According to RPBE-D3//r2SCAN+rVV10, H2O on fluorinated wurtzite ZnO(10-10), surface F density 11.9 × 10¹⁴ cm⁻² (molecular adsorbate, areal density 0.75 nm⁻²) (remark: not checked against measurements; the surface is metastable, as it has a lower form) has an electronic adsorption energy ΔE_ads, exothermic negative of -0.66 eV.
At the rev-vdW-DF2//r2SCAN+rVV10 level, H2O2 on fluorinated β-Ga2O3(010) (2.9 terminal F and 8.7 bridging F per nm²) (molecular adsorbate, areal density 0.73 nm⁻²) (remark: not checked against measurements; the surface is metastable, as it has a lower form; a bond of the surface opens) shows an electronic adsorption energy ΔE_ads, exothermic negative of -1.37 eV.
At the RPBE-D3//r2SCAN+rVV10 level, CHF3 precursor or gas species adsorbed on hydroxylated anatase TiO2(001), terminal OH site density 4.7/nm² (molecular adsorbate, areal density 0.78 nm⁻²) (remark: not checked against measurements; the real surface's reconstruction is left out) shows an electronic adsorption energy ΔE_ads, exothermic negative of -0.27 eV.
According to rev-vdW-DF2//r2SCAN+rVV10, atomic F adsorbed on GaN(0001), with H on three in four of the top Ga atoms (coverage of 0.95 × 10¹⁴ cm⁻²) (remark: not checked against measurements; a self-trapped state could be lower; the gap nearly closes, so it's sensitive to the cell and method; the slab has an unscreened polarization field; at best metastable, as a reacted form is lower in r2SCAN+rVV10) has an electronic adsorption energy ΔE_ads, exothermic negative of -3.36 eV and an adsorption energy with respect to 1/2 F2(g) of -2.18 eV.